Calculated properties

formula; space group; method; barium electric field gradient (Vzz) [×10²¹ V/m²]; barium electric field gradient (EFG) asymmetry parameter; magnitude of the Ba quadrupole coupling constant [MHz]; highest Ba NQR frequency [MHz]; magnesium electric field gradient (Vzz) [×10²¹ V/m²]; magnesium electric field gradient (EFG) asymmetry parameter
tetragonal BaMg2AuGa; I4mm, tetragonal; r2SCAN; 8.50; 0.00; 48.5; 24.3; 0.93; 0.44